{"compound": "W2S3Se", "system": "sheet, +3% biaxial strain in its plane", "method": "HSE06", "computed smallest direct gap [eV]": 2.017}